Simulation summary

r2SCAN+rVV10 predicts that the GaEt3 + clean Al(111) adsorption system (molecular adsorption, coverage 0.91 nm⁻²) (remark: at best metastable, as a reacted form is lower in r2SCAN+rVV10) has a ΔΦ_ads of -0.10 eV.